Ni2 Sc1 Zn1 (P4/mmm)
functional: r²SCAN
density of states within about 0.4 eV of the Fermi level: 0.416 states/eV per atom

Cu2 Ni1 Rh1 (112̄0) surface (R3̄m), slab thickness = 6.4 Å
functional: r²SCAN
surface energy: 2.09 J/m²

Hf2ZrC2N (P3m1), (11-20) surface, 6.5 Å film
functional: PBEsol
work function: 3.31 eV

Cd1 O1 (112̄0) surface (P6₃/mmc), slab thickness = 9.6 Å
functional: PBEsol
electron affinity: 5.19 eV

Ba3Mg2Cu2Sb4 (P-3m1), neutral Cu vacancy, 44-atom cell, from the pure elements
functional: PBEsol
defect formation energy: 0.31 eV

Cu1 Sn1 Zr1 (P6₃mc), neutral V_Zr, 36 atoms per supercell
functional: PBEsol
density of states within about 0.4 eV of the Fermi level: 0.393 states/eV per atom

Co4Ni5 (I4/mmm), (100) surface, 11.0 Å film
functional: SOGGA
net moment: 1.15 μB per atom

Ba1 Bi1 F2 Sr1 (100) surface (I4mm), slab thickness = 6.2 Å
functional: HSE06
theoretical band gap: 0.00 eV

Nd1 S2 Tl1 (R3̄m)
functional: PBEsol
largest spin moment on one atom: 3.043 μB
density of states within about 0.2 eV of the Fermi level: 1.577 states/eV per atom
mean Fermi velocity: 0.678 10⁵ m/s
spin polarisation near the Fermi level: 99.96 %

MgLaNi2Ga2 (P-3m1), (11-20) surface, 4.2 Å film
functional: HSE12s
remark: doubtful: it includes the strain energy of another functional's geometry
surface energy: 1.17 J/m²

NaLi7O8 (Imm2)
functional: MACE-MPA-0 (machine-learned potential)
highest zone-centre vibration of the computed cell: 856.0 cm⁻¹
energy of mixing from LiO and NaO in the P42/mnm structure: 17.97 meV/atom

Si1 Te4 Tl2 Zn1 (I4̄2m)
functional: PBEsol
energy of formation: -0.24 eV per atom

Cu4 Ni1 Pd1, (110) surface slab, t ≈ 9 Å, outermost Cu atoms replaced with Ag
functional: PBEsol
mean distance to the nearest neighbour: 2.456 Å
height between the outermost atoms: 8.076 Å
distance from a replaced site to the nearest atom of the rest of the film: 2.453 Å

Au4 Sn1 Sr1 (F4̄3m), neutral Au_Sn, 24 atoms per supercell
functional: HSE06
theoretical gap between filled and empty levels: 0.000 eV

Mn7As3P (Amm2)
functional: PET-OMat-S (machine-learned potential)
bulk modulus: 111 GPa

L12 MnNi₃ (311) surface, slab thickness = 6.3 Å
functional: vdW-DF
remark: doubtful: it includes the strain energy of another functional's geometry
surface energy: 2.45 J/m²